Simulation summary

D024 HfPd3 (P63/mmc), neutral Hf vacancy (site 2 of 2), 32-atom cell / r2SCAN / average nearest-neighbor outward relaxation at the defect site -0.008 Å / largest host-atom relaxation distance 0.076 Å
CuO (P4_2/mmc) / PBE / DOS near EF (about ±0.2 eV) 0.549 states/eV per atom / Fermi velocity averaged over the Fermi surface 3.020 10⁵ m/s
corundum-type In2O3 (R-3c), (0001) surface, 9.8 Å film / PBE+D3(BJ) / ionization potential 6.27 eV; vs experiment: In2O3 (Ia-3): ionisation energy 8.15 eV
CdCl2 (R-3m), freestanding sheet, 1 layer / rev-vdW-DF2 / ionization potential 8.13 eV
CdHgSe2, (11-20) surface slab, about 9 Å thick, with Te for the outermost Se / PBE / mean distance to the closest neighbouring atom 2.699 Å / thickness between the outermost atoms 7.524 Å / distance from a substituted site to the nearest host atom in the film 2.775 Å
zinc-blende GaSb (F-43m), (110) surface, 4.4 Å film / PBE / electron affinity χ 3.91 eV; vs experiment: electron affinity 4.06 eV (single crystal, (110) face, photoelectric threshold minus gap)
NiCdSe2 (R3m), (11-20) facet, 8.2 Å film / r2SCAN / DOS near EF (about ±0.2 eV) 0.289 states/eV per atom / electron spin polarization in an energy window around EF 45.41 % / max. atomic spin moment ms 0.947 μB
AlGaInP3 (Imm2), Sb_{P} (next to 2 Al and 2 In), 1 in 15 / MACE-MPA-0 (machine-learned potential) / substitution energy 0.91 eV
Sr3CaMg8 (P3m1) / PET-MAD-S 1.6 (machine-learned potential) / average volume per atom 31.3 A^3/atom
VNbHf6N8 (P2/m) / PBEsol / DOS near EF (about ±0.4 eV) 0.372 states/eV per atom / electron spin polarization in an energy window around EF 2.74 % / max. atomic spin moment ms 0.394 μB / Hf3VN4–Hf3NbN4 mixing energy (R-3m endmembers as reference) 3.519 meV per atom
Ti2ZrHfO8 (Imm2) / HSE06 / calculated VBM–CBM gap 3.88 eV
Fe (I4/mmm), neutral B interstitial, 32-atom cell, from the pure elements / PET-OMat-S (machine-learned potential) (remark: doubtful) / ΔEf 0.83 eV
Al4RuMo (Cmmm), (1 0 0) facet, 9.1 Å film / vdW-DF-cx / vacuum work function 4.23 eV
Bi2Te2Se (R-3m), Sb_{Se}, under -1% of biaxial strain in the (0001) plane (on the ordered crystal's own axes), 25% Sb / PBE+D3(BJ) (remark: doubtful) / unit-cell edge length c 29.88 Å
tetragonal SiS2 (I-42d), (110) surface, 10.0 Å film / PBEsol / electron affinity χ 4.33 eV
AlLuO3 (R3c) / PBE / average volume per atom 10.4 A^3/atom